According to DFT (PBEsol), molybdenum (Im-3m, no. 229) (shear plane (123), shear direction [-1-11], remaining stresses zero) has a true shear stress at a shear strain of 19.2% of 16.2 GPa and a true shear stress at a shear strain of 21% of 15.7 GPa.

At the rev-vdW-DF2 level, an adatom of Na on free-standing monolayer InSe (remark: depends on the cell's size; not checked against measurements) shows an E^f[D^0] with bcc Na as the Na reservoir of -0.70 eV.

According to ωB97M-V/SMD//B3LYP-D4, the first transition state in the aqueous cleavage of the Si-N bond of Si(NH2)3-NHSiH3 (a cluster model of silicon nitride) by H2PO4⁻ (3 further explicit waters, etchant at 1 mol/L, associative path; at this point: Si-O forms) has a Si-N Wiberg bond order (bond to the leaving group) of 0.82, an intrinsic atomic orbital partial charge on the central silicon atom of 1.73 e, an IAO charge on the leaving N of -1.17 e and a bond order (Wiberg) of the nascent Si–O bond of 0.21.

At the TASK on r²SCAN geometries level, silicon-doped P6₃mc ZnO with 2.08% substitution on the zinc sublattice (8.8×10²⁰ dopant atoms/cm³) (non-SOC calculation, ordered array of neutral impurities, host at its undoped r2SCAN lattice constants) (remark: not checked against measurements) shows a Fermi level position above the CBM of 1.398 eV.

At the harmonic transition-state theory on optB88-vdW//rev-vdW-DF2 level, the reaction Al(C2H5)2F* → Al(C2H5)2* + F* on Al/Ni-terminated NiAl(110) (remark: the same calculation in rev-vdW-DF2 missed its lab check on barriers) shows a log10 of the rate constant of the forward reaction in s⁻¹ at 200 °C of 7.6, a log10 of the rate constant of the forward reaction in s⁻¹ at 300 °C of 8.6, a log10 of the rate constant of the forward reaction in s⁻¹ at 400 °C of 9.3, a log₁₀(k_−1/s⁻¹), reverse step, per site with θ = 1 for each reacting adsorbate, T = 300 °C of 12.8 and a log₁₀ of the surface reaction probability per collision from the gas phase at 300 °C of 0.0.

According to r2SCAN meta-GGA, an O atom (bonded to 2 In and 1 Zn; 2.81 Å from the defect) at an O vacancy (charge +2; the missing O was bonded to 3 In and 1 Zn; nearest metals In at 2.4 Å, In at 2.6 Å, Zn at 2.8 Å, In at 3.2 Å and Zn at 3.3 Å) in a-InGaZnO4 (low density, 5.24 g/cc) (remark: such values missed their lab check; a learned potential made the glass; includes a lasting rearrangement of the glass) has a NQCC C_Q for ¹⁷O of 5.07 MHz and an asymmetry parameter of the nuclear quadrupole interaction of 0.58.

At the r²SCAN with HSE06 band edges level, Ga on Ti's site in anatase TiO2 (I41/amd) (remark: the host's gap is unsure; the carriers probably lie mostly on the host's atoms; this method missed its lab check) shows a charge-state transition level (2+/3+) referenced to the VBM of 0.70 eV and a charge-state transition level (2+/3+) under the CBM of 2.94 eV.

According to rev-vdW-DF2, the band of the O-H stretch of weakly hydrogen-bonded OH bonded to two Al and Mo (one mode per cell) at the reacting site after the step O-H* + O-MoF5* → (O)2MoF4* + HF (earlier: MoF6 binds at O-H and loses F as HF) on hydroxylated α-Al2O3(0001) slab bearing 15.3 bridging OH per square nanometer of surface (lateral cell size 1.4 nm²) (remark: not checked against measurements; the product may have lower forms) has an IR band intensity per simulation cell (electric field along the surface normal) of 1.1 km/mol.

According to r2SCAN meta-GGA, a vacancy of Al in rhombohedral LaAlO3 (R-3c) (in its lowest form at each charge) (remark: rough, as the host's stress is far from linear; not checked against measurements) has a P_min (q = -3, EF at VBM), lowest principal value of the elastic dipole tensor Pij (P > 0 for expansion) of 11.2 eV, a middle eigenvalue of the elastic dipole tensor, charge state -3, EF at the valence band maximum (positive for lattice expansion) of 11.2 eV and a P1 in the -3 charge state for EF = Ev (elastic dipole principal values ordered P1 ≥ P2 ≥ P3, positive for dilatation of the crystal) of 12.5 eV.

According to r²SCAN with spin–orbit coupling + a Boltzmann size-effect model, D023 zirconium trialuminide (I4/mmm, no. 139) (orientation average, monocrystalline, completely diffuse surface scattering, D0_23 structure) (remark: not checked against measurements; its bulk resistivity comes from a calculation that missed its lab check) has an electrical resistivity as a 5 nm thin film at 295 K of 30.4 μΩ cm, an electrical resistivity as a 10 nm thin film at 295 K of 21.3 μΩ cm, an electrical resistivity as a 20 nm thin film at 295 K of 16.2 μΩ cm and an electrical resistivity as a 50 nm thin film at 295 K of 13.0 μΩ cm.

At the r2SCAN meta-GGA level, an O atom (bonded to 3 In and 1 Ga; 3.53 Å from the defect) at an O vacancy holding one H (charge +1; as H on metal; the missing O was bonded to 1 In and 2 Ga; nearest metals Ga at 1.7 Å, In at 2.2 Å, Ga at 2.8 Å, In at 3.4 Å and Ga at 3.6 Å) in a-InGaO (In:Ga = 1:1) (remark: such values missed their lab check; a learned potential made the glass; includes a lasting rearrangement of the glass) shows a NQCC C_Q for ¹⁷O of -2.31 MHz and an asymmetry parameter of the nuclear quadrupole interaction of 0.09.

According to DFT-LDA, a 5-layer stack of WS2 in AbA BaB CbC BcB CbC stacking (stacking written from the bottom layer up, anion sites capitalized) (remark: not checked against measurements) has a calculated energy band gap of 0.92 eV.

At the rev-vdW-DF2 level, the band of the Ge-Cl stretch of Cl bonded to Ge (one mode per cell) at the reacting site before the step Cl* + H* → HCl(g) (at the two atoms of one dimer (Ge-Cl and Ge-H)) on otherwise clean Si(001)-2×1 (2.4 nm² cell) shows a band position (harmonic approximation) of 362 cm⁻¹.

At the harmonic transition-state theory on optB88-vdW//rev-vdW-DF2 level, the reaction TiCpNCl3* → TiCpNCl2* + Cl* on N/Ti-terminated TiN(100) (remark: the same calculation in rev-vdW-DF2 missed its lab check on barriers) shows a log10 of the rate constant of the forward reaction in s⁻¹ at 200 °C of 8.5, a log10 of the rate constant of the forward reaction in s⁻¹ at 300 °C of 9.3, a log10 of the rate constant of the forward reaction in s⁻¹ at 400 °C of 9.9 and a log₁₀(k_−1/s⁻¹), reverse step, per site with θ = 1 for each reacting adsorbate, T = 300 °C of 8.0.

According to optB88-vdW//rev-vdW-DF2, Al(CH3)Cl2 adsorbed on Rh(211) (remark: the same calculation in rev-vdW-DF2 missed its lab check; some starts fell apart, so it may be short-lived) has a surface binding energy of the adsorbate, Eb (negative if bound) of -2.68 eV and a ΔE_form (ref. Al(s), CH4(g), HCl(g), H2(g)) of -4.46 eV.

According to ωB97X-D3(BJ), the reactant complex of the gas-phase reaction Hf(N(CH3)2)4 + cyclo[NHSiH2NHSiH2] → Hf(cyclo[NSiH2NHSiH2])(N(CH3)2)3 + HN(CH3)2 (singlet; second reactant: a molecular model of a silazane ring of two Si; surface modeled: silicon nitride) has a H–N distance (bond formed in the reaction) of 2.72 Å and a H-N MBO (bond formed on reaction) of 0.00.